[r2SCAN] In2Ga5As5Sb2 [Cm], Fe on the Ga site (Fe_Ga) (site 5 of 5), site fraction 1/15 (remark: doubtful: the moment doesn't fit the electron count, so bands are partly filled on this k-mesh): total spin magnetic moment of the cell = 4 Bohr magnetons, maximum local spin moment = 3.313 Bohr magnetons
[revTPSS] ordered PbSnS0.5Te1.5 [C2/m]: calculated energy gap = 0.17 eV